{"formula": "Ba2RhAgN", "sg": "P4/mmm", "xc": "r²SCAN", "bulk modulus [GPa]": 60}
{"formula": "AuAgPt2W2", "sg": "Imma, no. 74", "xc": "EAM (force field)", "bulk modulus [GPa]": 149}
{"formula": "SnPd7Ge2", "sg": "I4/mmm, no. 139", "xc": "GGA-PBEsol", "bulk modulus [GPa]": 171}
{"formula": "CuCd2AlS4", "sg": "I-4", "xc": "HSE", "remark": "doubtful: the differences between the cells may be largely numerical noise or rounding", "bulk modulus [GPa]": 84}